Simulation summary

ωB97M-V//r2SCAN+rVV10 gives the reaction Hf(NMe2)4 → HfC8H24N4(H)* (in which the surface's O-H bond parts, with what it took from the surface in brackets; Hf(NMe2)4 = tetrakis(dimethylamido)hafnium) at a full inhibitor layer of 3-hexyne (bound by hexyne + H* → C6H11*; 2.5 per nm²), less one molecule per cell, on amorphous HfO2 with 6.7 OH per nm² (1.19 nm² cell) (remark: not checked against measurements; an unconfirmed saddle; one patch of a glass that a learned potential made) an apparent barrier (transition state vs. separated reactants) of -1.01 eV, a transition-state energy relative to the adsorbed state of 0.17 eV and a transition-state energy difference between the inhibited and uninhibited surfaces (inhibited − uninhibited, each at its best site) of 1.63 eV.

HSE06-D3(BJ)//r2SCAN+rVV10 predicts that the reaction GeH4 → GeH3* + H* (with the H going to the surface's O) on amorphous Al₂O₃ with 7.2×10¹⁴ OH/cm² (slab cell with a surface area of 1.11 nm²) (remark: r2SCAN+rVV10 missed its lab check on barriers; one patch of a glass that a learned potential made; the slab has a lower form) has an apparent barrier (transition state vs. separated reactants) of 1.08 eV.